| Crystal | Symmetry | Theory | Field gradient Vzz (Pb) [×10²¹ V/m²] | Field gradient's asymmetry (Pb) |
|---|---|---|---|---|
| PbAuCl₃ | P2₁/c, monoclinic | r²SCAN+rVV10 | -8.59 | 0.89 |